Calculated properties

| crystal | symmetry | expt. | theory | result |
|---|---|---|---|---|
| Mg30CdZnO32 | P4/mmm, tetragonal | - | r²SCAN | in-plane (ab) electron effective mass 0.38 mₑ; electron effective mass along [001] 0.39 mₑ |
| VAu4 | I4/m | saturation moment per atom = 0.184 μB (Ni4Mo type) | r²SCAN | total magnetic moment per atom 0.00 μ_B/atom |